[r²SCAN] TiVB [P-62m]: net magnetic moment = 0.00 μB per atom
[r²SCAN] Lu3MgC [Pm-3m]: net magnetic moment = 0.19 μB per atom
[HSEsol] AlBAs2 [I-42d]: net magnetic moment = 0.00 μB per atom
[r2SCANh] LiAlS2 [Pna2_1]: net magnetic moment = 0.00 μB per atom
[r²SCAN] PtBe [Pnma]: net magnetic moment = 0.00 μB per atom
[r²SCAN] Cs2Co2O5 [P-3c1]: net magnetic moment = 0.00 μB per atom
[GGA-PBE] Ca3GeN [Pm-3m]: net magnetic moment = 0.00 μB per atom
[r²SCAN] Li2SiF6 [R3]: net magnetic moment = 0.00 μB per atom
[r²SCAN] BaTbAgS3 [C2/m] (remark: 4f moments left out): net magnetic moment = 0.00 μB per atom
[r²SCAN] Cs3AuPb5 [P6_3/mmc]: net magnetic moment = 0.00 μB per atom
[r2SCAN+rVV10] LiYSiSe4 [Ama2]: net magnetic moment = 0.00 μB per atom
[r2SCAN+U] CaCo2O4 [P-6]: net magnetic moment = 0.00 μB per atom